Simulation summary

With DFT-r2SCAN, we obtain for trigonal SrBPO5 (space group P3121, no. 152) a density ρ of 3.75 g/cm3, an E_hull (compound itself excluded from the hull) of -25 meV per atom and an atomisation energy per atom of 6.10 eV atom⁻¹. As measured, it has a density of 3.77 g/cm³ (trigonal, experimental density).
Calculations on the (110) surface of Cd2OS (space group I-42d) with DFT-r2SCAN yield a surface energy per unit area of 0.6 J m-2.
With DFT-r2SCAN, we obtain for tetragonal LiAgF4 (space group I4/mcm, no. 140) a density ρ of 4.52 g/cm3, an E_hull (compound itself excluded from the hull) of 31 meV per atom and an atomisation energy per atom of 3.17 eV atom⁻¹.
With r²SCAN+rVV10, we obtain for orthorhombic PbICl (space group Pnma, no. 62) a formation enthalpy of -1.1 eV atom⁻¹.